With r²SCAN+rVV10, we obtain for an O atom (in C5H7O2, which has no bond to the surface; bonded to C; accepting 2 H bonds from O; one of 2 alike) of reacted acetylacetone (enol) (split into C5H7O2 (with no bond to the surface) and H (on O)) on hydroxylated MgO(111), with 13.1 bridging OH per nm² (coverage 1.09 per nm²) (remark: other products may be lower) an internuclear distance of the oxygen-carbon bond of 1.26 Å, a d_min(H···A) for H-bonds accepted from O of 1.60 Å and a height above the topmost non-hydrogen atom of the adsorbate-free surface of 2.3 Å.
Calculations on an O atom (bonded to C and Zr; one of 4 alike) of intact adsorbed Zr(OMe)4 on surface-hydroxylated (0001) α-Al2O3 (areal density of bridging OH = 15.3 nm⁻²) (coverage 0.73 per nm²) with r²SCAN+rVV10 yield an internuclear distance of the oxygen-carbon bond of 1.39 Å, an internuclear distance of the oxygen-zirconium bond of 1.95 Å and a height above the topmost non-hydrogen atom of the adsorbate-free surface of 3.9 Å.
With r²SCAN+rVV10, we obtain for an O atom (bonded to C; one of 2 alike) of intact adsorbed CoCp(CO)2 on bare Al(111) (coverage 0.91 per nm²) (remark: partly dissociated, with a bond stretched by over 18%) an internuclear distance of the oxygen-carbon bond of 1.16 Å and a height above the topmost non-hydrogen atom of the adsorbate-free surface of 3.1 Å.
With r²SCAN+rVV10, we obtain for an O atom (bonded to C and Si; one of 2 alike) of intact adsorbed SiPh(OMe)3 on dehydrated amorphous SiO2 surface exposing strained silicon atoms and bearing 1.4 free OH groups per square nanometer (coverage 0.69 per nm²) (remark: one small patch, and a learned potential made the glass; the surface is metastable, as it has a lower form; at best metastable, as a reacted form is lower) an internuclear distance of the oxygen-carbon bond of 1.43 Å, an internuclear distance of the oxygen-silicon bond of 1.60 Å and a height above the topmost non-hydrogen atom of the adsorbate-free surface of 2.2 Å.
Calculations on a germanium–oxygen defect pair (Ge_C–O_C) in diamond (C) (charge -1, C1 symmetry) with RPBE at r²SCAN's lattice yield an O–C bond length at the defect of 1.313 Å.
Calculations on an O atom (bonded to C; one of 3 alike) of intact adsorbed Co(CO)3(NO) on clean Cu(111) (coverage 1.14 per nm²) with r²SCAN+rVV10 yield an internuclear distance of the oxygen-carbon bond of 1.15 Å and a height above the topmost non-hydrogen atom of the adsorbate-free surface of 3.0 Å.
Calculations on an O atom (in CH3O; bonded to C, and to 3 Ru of the surface) of the adsorbed product of the step MeOH → OMe* + H* (MeOH dissociates at a bond to H) on Ru(0001) surface with a 1/4 ML p(2×2) oxygen adlayer in hcp hollow sites (coverage 0.99 per nm²) with r²SCAN+rVV10 (remark: the product may have lower forms) yield an internuclear distance of the oxygen-carbon bond of 1.43 Å, a smallest r(O–Ru) to a substrate atom of 2.12 Å, a longest O–Ru bond length to the surface of 2.15 Å and a height above the topmost non-hydrogen atom of the adsorbate-free surface of 0.4 Å.
Calculations on an O atom (bonded to C and Si, and to W of the surface; one of 2 alike) of intact adsorbed Si(OEt)4 on clean W(110) (coverage 0.88 per nm²) with r²SCAN+rVV10 (remark: partly dissociated, with a bond stretched by over 18%; at best metastable, as a reacted form is lower) yield an internuclear distance of the oxygen-carbon bond of 1.44 Å, an internuclear distance of the oxygen-silicon bond of 1.76 Å, an adsorbate–substrate bond distance d(O–W) of 2.18 Å and a height above the topmost non-hydrogen atom of the adsorbate-free surface of 2.3 Å.